Computed values

GaAs [F-43m], Mn on Ga's site at the Ga core of the Lomer edge dislocation, Burgers vector 1/2⟨110⟩, line along ⟨110⟩, glide plane (001), core structure: 5/7 ring, one defect per 16.0 Å of line; r2SCAN (remark: the crystal between the cell's cores is strongly sheared); nearest-neighbour distance of Mn in the bulk, charge state -1 2.49 Å; net charge on the manganese atom from Löwdin population analysis, for the bulk defect with total charge -1 1.06 e; Hirshfeld magnetic moment of Mn in the bulk in charge state -1 4.35 μ_B
Zr [P6_3/mmc, no. 194], Mn_Zr at an edge ⟨a⟩ dislocation with a prismatic glide plane, Burgers vector 1/3⟨11-20⟩, line along [0001], glide plane (1-100), one defect per 10.2 Å of line; PBEsol; shortest interatomic distance to Mn in the bulk crystal 3.08 Å; Lowdin charge of Mn, bulk 0.61 e; m_Hirshfeld(Mn) in the bulk 3.45 μ_B
an extra Mn atom in amorphous InGaZnO4, charge +3, mean over cells' lowest sites; r2SCAN (remark: this method missed its lab check; a learned potential made the glass); nearest-neighbour distance from Mn 1.87 Å